Task: estimate the DFT-PBEsol result for Si5C3 in Amm2.
Answer: d_max from Si to its first coordination shell 2.043 Å

Q: What does DFT-r2SCAN give for ordered Ge0.5Si1.5C3 in Cm (at 10 GPa)?
A: The d_max from Si to its first coordination shell is 1.917 Å and the volumetric strain is -4.218 %.

Q: What does DFT-PBEsol give for GeSi2 in Imma (-2% biaxial strain in the (001) plane)?
A: The d_max from Si to its first coordination shell is 2.379 Å and the out-of-plane strain normal to (001) is 1.545 %.

Q: What does DFT-HSE06 give for orthorhombic tridymite (silica) in C222_1 (-2% biaxial strain in the (100) plane)?
A: The d_max from Si to its first coordination shell is 1.612 Å and the out-of-plane strain normal to (100) is -0.971 %.

Task: estimate the DFT-r2SCAN result for Sn5GeSi3C3 in Cm (+2% biaxial strain in the (010) plane).
Answer: d_max from Si to its first coordination shell 2.666 Å and out-of-plane strain normal to (010) -0.998 %

Q: What does DFT-r2SCAN give for GeSi3 in Cc (-1.5% uniaxial strain along [100])?
A: The d_max from Si to its first coordination shell is 2.444 Å and the mean transverse normal strain is 0.277 %.

Q: What does DFT-r2SCAN give for ordered Si0.5Ge0.25Sn0.25 in Cm (-0.5% uniaxial strain along [010])?
A: The d_max from Si to its first coordination shell is 2.578 Å and the mean transverse normal strain is 0.097 %.

Q: What does DFT-HSE06 give for SiGeN2O in P1 (-0.75% biaxial strain in the (001) plane)?
A: The d_max from Si to its first coordination shell is 1.745 Å and the out-of-plane strain normal to (001) is 0.325 %.

Q: What does DFT-r2SCAN give for ordered Sn0.2Si0.4Ge0.4 in Cm (at 1 GPa)?
A: The d_max from Si to its first coordination shell is 2.589 Å and the volumetric strain is -1.331 %.

Task: estimate the DFT-r2SCAN result for silicon in C2/m (-1% uniaxial strain along [100]).
Answer: d_max from Si to its first coordination shell 2.405 Å and mean transverse normal strain 0.209 %

Q: What does DFT-PBEsol give for Si7C in Amm2 (-1% biaxial strain in the (010) plane)?
A: The d_max from Si to its first coordination shell is 2.378 Å and the out-of-plane strain normal to (010) is 0.610 %.

Q: What does DFT-PBEsol give for Si3C in C2/m (-1.5% biaxial strain in the (001) plane)?
A: The d_max from Si to its first coordination shell is 2.623 Å.

Q: What does DFT-r2SCAN give for MnP-type PdSi in Pnma (-2% biaxial strain in the (001) plane)?
A: The d_max from Si to its first coordination shell is 2.687 Å and the out-of-plane strain normal to (001) is 2.127 %.

Task: estimate the DFT-r2SCAN result for orthorhombic magnesium silicon nitride (+0.8% biaxial strain in the (001) plane).
Answer: d_max from Si to its first coordination shell 1.767 Å and out-of-plane strain normal to (001) -0.456 %

Task: estimate the DFT-r2SCAN result for ordered Sn0.375Si0.125Ge0.5 in Pmm2.
Answer: d_max from Si to its first coordination shell 2.596 Å

Task: estimate the DFT-r2SCAN result for ordered Sn0.5Ge0.25Si0.25 in Pmm2.
Answer: d_max from Si to its first coordination shell 2.607 Å